Simulation summary

Calculations on the etch step (*Si)GeF3 + HF(g) → *SiH + GeF4(g) (HF breaking the last Ge-Si back bond) on Si(111):H (1 H per top Si) (1.15 nm² cell) with r2SCAN+rVV10 (remark: its k-points omit Γ, so the gap may be too wide) yield an E_LUMO of the reacted slab (E_vac = 0, any gas product removed) of -3.62 eV.